First-principles data

| crystal | space group | method | vacuum work function [eV] |
|---|---|---|---|
| HfSb₂(310) surface | #140 | r2SCAN+rVV10 | 4.96 |